Calculated properties

* SiGeSb in P-3m1: optPBE-vdW volume 30.7 Å^3/atom
* Cu2InGaS4 in I-4, -0.75% uniaxial strain along [110]: DFT (r2SCAN) (remark: without LO-TO splitting) highest optical phonon frequency at Γ 343 cm⁻¹